(V_O + F) complex near the SiO2/Si0.75Ge0.25(001) interface with Si0.75Ge0.25 coherently strained to Si, 5.6 Å into the a-SiO2 from interface 1
functional: r²SCAN
remark: one site in one model; not checked against measurements
F binding energy (positive if bound) relative to interstitial F 5.3 Å into amorphous SiO2, Fermi level at the VBM of Si0.75Ge0.25: 1.75 eV
binding energy of F referenced to interstitial F (5.3 Å into the amorphous SiO2), Fermi energy at mid-gap of Si0.75Ge0.25, positive = bound: 1.18 eV
Eb,F (positive if bound) w.r.t. interstitial F 5.3 Å into amorphous SiO2 at EF = EC(Si0.75Ge0.25): 0.70 eV